Within r2SCAN+rVV10, an unsupported 3-cation-layer (111) slab cleaved from ferroelectric o-HfO2 (Pca21) (polar axis c, 1×2 cell, with 1 × (O²⁻ added on the positive face and O²⁻ taken off on the negative face) per 90 Å² cell) (remark: the same calculation in HSE06 missed its lab check; the k-mesh can miss a band edge) is found to have an ionisation energy from the bulk band edge (polarisation's positive face) of 7.49 eV and a bulk-referenced IP on the negative side of the polarization of 7.28 eV.
Within DFT-HSE06, Ca on Ga's site next to a vacancy of N in wurtzite GaN [P63mc] (net spin 1 μB at charge +1 and 0 μB at charge 0) (remark: such energies were too low in their lab check) is found to have a classical (Franck-Condon) emission energy for radiative electron capture at charge +1 of 1.32 eV, a vertical optical transition energy for electron ionization at q = 0 of 3.13 eV, a vertical photoluminescence energy for hole capture at charge 0 of 0.08 eV and a vertical photoionization energy for hole emission from charge state +1 of 1.90 eV.
Within PBEsol ΔSCF on r2SCAN+rVV10 geometries, a surface Ti atom (bonded to H and 8 Si; level with the adsorbate-free surface's top heavy atom) beside reacted SiHMe3 (split into C3H9Si (on Si and Ti) and H (on Si and Ti)) on TiSi2(001) (Strukturbericht C54, clean surface) (coverage 0.64 per nm²) (remark: its lab check passed, but had no case like this; the thin slab distorts; the surface is metastable, as it has a lower form; other products may be lower) is found to have a Ti 2p3/2 CLS relative to the substrate component of 0.45 eV.
An Y self-interstitial in YAl2 [Fd-3m, no. 227] (in an open site, not as a dumbbell, lowest such form found) was studied in PBEsol + dilute-defect thermodynamics (remark: not checked against measurements), where its effective defect formation energy E_f,eff from the local Arrhenius slope of concentration at 300 °C, stoichiometric compound equals 5.76 eV, its effective defect formation energy E_f,eff from the local Arrhenius slope of concentration at 300 °C, off-stoichiometric with 0.2 at.% excess Al equals 6.89 eV and its effective defect formation energy E_f,eff from the local Arrhenius slope of concentration at 300 °C, off-stoichiometric with 0.2 at.% excess Y equals 4.62 eV.
Within PBEsol + Boltzmann transport with a constant mean free path, K2Cs [P63/mmc, no. 194] (r2SCAN structure) (remark: not checked against measurements) is found to have an orbital magnetoresistance with the field perpendicular to the current (three-axis average, field × mean free path = 100 T nm) of 5.9 %, an orbital magnetoresistance with the field perpendicular to the current (three-axis average, field × mean free path = 1000 T nm) of 110 %, an orbital LMR at B × MFP = 100 T nm (mean of three axes) of 2.9 % and an orbital LMR at B × MFP = 1000 T nm (mean of three axes) of 38 %.
NMe3 adsorbed on Ru(0001), with a full layer of H in fcc hollows (coverage 0.99 per nm², intact) was studied in vdW-DF2 (remark: not checked against measurements), where its adsorption energy, defined as E(adsorbate/surface) − E(surface) − E(free adsorbate) equals -0.53 eV.
An In atom (bonded to 6 O; 3.52 Å from the defect) at an O vacancy (charge +2; the missing O was bonded to 3 In and 1 Zn; nearest metals In at 2.2 Å, Zn at 2.3 Å, In at 2.4 Å, In at 2.6 Å and Ga at 3.1 Å) in amorphous InGaZnO4 (a-InGaZnO4) was studied in HSE06 on r2SCAN geometries (remark: such values missed their lab check, which had only other elements; a learned potential made the glass), where its C_Q(¹¹⁵In) equals -171 MHz.
ZnO (wurtzite), Mg content 50% of cation sites ((0001) film at +3% biaxial strain, one quasi-random Zn24Mg24O48 cell, uniform polarization reversal through the layered hexagonal structure) was studied in DFT (LDA), where its spontaneous polarisation along c, taken as half the switched charge equals 64.6 μC/cm².
Within DFT-PBEsol, perovskite (SrTiO3)_4 containing 1 substitutional Zr at Ti positions ((110) film at +2% biaxial strain, space group P1, pseudocubic axes a ≤ b, single domain at 0 K and fixed strain) (remark: the same calculation in r2SCAN+rVV10 missed its lab check; for one orientation of the dopants; seems to include a switch that may be irreversible; the cell is polar, so this may be a frozen ferroelectric's response; r2SCAN+rVV10 missed a lab check of how strain shifts anatase's soft mode; omits the quantum motion that keeps real SrTiO3 non-polar) is found to have an electric-field-induced polarisation at 1 MV/cm along the softer of the two film-normal directions of 20.33 μC/cm² and an energy-storage density W at 1 MV/cm normal to the film in the softer sense of 7.88 J/cm³.
Within B2GP-PLYP-D3(BJ)//ωB97X-D3(BJ), the loss of Cl⁻ from TaF3Cl on gas-phase electron attachment to leave neutral TaF3 (remark: not checked against measurements) is found to have a thermochemical onset at 0 K of 0.62 eV.
A substitutional Y dopant in c-elemental silicon (net spin 1 μB at charge 0 and 0 μB at charge -1) was studied in DFT-HSE06 (remark: such values missed their lab check), where its emission linewidth at 0 K for electron capture by the 0 charge state equals 0.09 eV and its photoluminescence linewidth at 0 K for recombination of a valence-band hole with the defect in charge state -1 equals 0.07 eV.
A Cl atom (bonded to Si of the surface) of reacted SiMeCl3 (split into CH3Cl2Si (on Ni and Si) and Cl (on Si)) on bare, unpassivated NiSi(010) (space group No. 62, Pnma setting, b shortest) (coverage 0.89 per nm²) was studied in r2SCAN on r2SCAN+rVV10 geometries (remark: the thin slab distorts; the surface is metastable, as it has a lower form; other products may be lower), where its Bader charge on Cl in the ground state equals -0.77 e, its Bader atomic charge q(Cl) in the core-hole final state, hole charge counted equals -0.09 e and its increase in the adsorbate's Bader electron population with the core hole (an overestimate of the charge transfer) equals 0.44.
An O atom (bonded to 2 Ga and 1 Zn at 1.83 to 2.01 Å) in amorphous ternary oxide containing gallium and zinc in a mole ratio of 1 to 1 (defect-free, quenched sample 2) was studied in r2SCAN with semicore states (remark: such values missed their lab check; a learned potential made the glass), where its ¹⁷O C_Q equals 6.11 MHz.
Within binary-encounter-Bethe (BEB) theory on Hartree-Fock orbitals with an ωB97M-V threshold, gaseous MoSF (name: fluorosulfidomolybdenum) (remark: not checked against measurements; Hartree-Fock's electronic state may differ from DFT's) is found to have a maximum total electron-impact ionization cross section of 8.84 Å² and an electron kinetic energy at the ionisation cross-section peak (E_peak) of 76 eV.
Within r2SCAN + transition-state theory, H interstitial in 2:3:1 (In:Ga:Zn) amorphous In-Ga-Zn oxide (174-atom sample no. 3) (remark: a learned potential made the glass; not checked against measurements) is found to have a ratio of proton to deuteron diffusivity at 100 °C of 4.1, a ratio of proton to deuteron diffusivity at 200 °C of 2.7, a ratio of proton to deuteron diffusivity at 300 °C of 2.1 and a ratio of proton to deuteron diffusivity at 400 °C of 1.9.
NiAs-type SnCu [P63/mmc, no. 194] (r2SCAN structure) was studied in HSE06 + Boltzmann transport with a constant mean free path (remark: not checked against measurements), where its orbital magnetoresistance with the field perpendicular to the current (three-axis average, field × mean free path = 100 T nm) equals 1.1 %, its orbital magnetoresistance with the field perpendicular to the current (three-axis average, field × mean free path = 1000 T nm) equals 31 %, its orbital LMR at B × MFP = 100 T nm (mean of three axes) equals 0.56 % and its orbital LMR at B × MFP = 1000 T nm (mean of three axes) equals 15 %.